DFT results

hexagonal Ti2MoAlC2 (#186) (-1% biaxial strain parallel to (11-20)) was studied in r2SCAN, where its strain component in the direction normal to (11-20) equals 0.546 %. hexagonal Y2O2S (#164) (+1% biaxial strain parallel to (11-20)) was studied in PBE, where its strain component in the direction normal to (11-20) equals -0.778 %. Within r2SCAN, hexagonal TaNbCo3Cu3 (#187) (-1.2% biaxial strain parallel to (11-20)) is found to have a strain component in the direction normal to (11-20) of 1.271 %. Within PBE, hexagonal ordered Ta0.5Nb0.5N (#187) (+2% biaxial strain parallel to (11-20)) is found to have a strain component in the direction normal to (11-20) of -1.181 %.